DFT results

Crystal; Space group; Theory; Result
TaV3Se8; P-6m2; r2SCAN+rVV10; "electric field gradient (EFG) V_zz at tantalum nuclei -17.1 ×10²¹ V/m²; EFG asymmetry (Ta) 0.00; magnitude of the Ta quadrupole coupling constant 1313 MHz; Ta NQR frequency ν_NQR (highest line) 281 MHz"
Mn2Ni; Pnma; r²SCAN; "electric field gradient (EFG) V_zz at nickel nuclei -1.49 ×10²¹ V/m²; EFG asymmetry (Ni) 0.38; magnitude of the Ni quadrupole coupling constant 5.84 MHz; Ni NQR frequency ν_NQR (highest line) 2.99 MHz"
Fe3SnGe; #166; r²SCAN; "electric field gradient (EFG) V_zz at iron nuclei -5.83 ×10²¹ V/m²; EFG asymmetry (Fe) 0.29; electric field gradient (EFG) V_zz at tin nuclei -18.9 ×10²¹ V/m²; EFG asymmetry (Sn) 0.00; electric field gradient (EFG) V_zz at germanium nuclei 7.53 ×10²¹ V/m²; EFG asymmetry (Ge) 0.00"
Ag2Ni2AsO6; C2/m; r2SCAN+U; "electric field gradient (EFG) V_zz at silver nuclei -14.9 ×10²¹ V/m²; EFG asymmetry (Ag) 0.19; electric field gradient (EFG) V_zz at nickel nuclei 1.03 ×10²¹ V/m²; EFG asymmetry (Ni) 0.01; magnitude of the Ni quadrupole coupling constant 4.02 MHz; Ni NQR frequency ν_NQR (highest line) 2.01 MHz"
V2(SO4)3; C2/c; r2SCAN+U; "electric field gradient (EFG) V_zz at vanadium nuclei -8.75 ×10²¹ V/m²; EFG asymmetry (V) 0.51; magnitude of the V quadrupole coupling constant 11.0 MHz; V NQR frequency ν_NQR (highest line) 2.29 MHz"
La2Pd3ZnSb4; #115; r²SCAN; "electric field gradient (EFG) V_zz at lanthanum nuclei 4.18 ×10²¹ V/m²; EFG asymmetry (La) 0.42; magnitude of the La quadrupole coupling constant 20.8 MHz; La NQR frequency ν_NQR (highest line) 4.38 MHz; electric field gradient (EFG) V_zz at zinc nuclei -2.25 ×10²¹ V/m²; EFG asymmetry (Zn) 0.00"
NaFe3Cl12; R3c; r2SCAN+U+rVV10; "electric field gradient (EFG) V_zz at sodium nuclei -0.44 ×10²¹ V/m²; EFG asymmetry (Na) 0.00; magnitude of the Na quadrupole coupling constant 1.11 MHz; Na NQR frequency ν_NQR (highest line) 0.555 MHz; electric field gradient (EFG) V_zz at iron nuclei 2.21 ×10²¹ V/m²; EFG asymmetry (Fe) 0.83"
Sr3GeSe4; #25; r2SCAN+rVV10; "electric field gradient (EFG) V_zz at germanium nuclei 4.91 ×10²¹ V/m²; EFG asymmetry (Ge) 0.00; magnitude of the Ge quadrupole coupling constant 23.2 MHz; Ge NQR frequency ν_NQR (highest line) 3.87 MHz"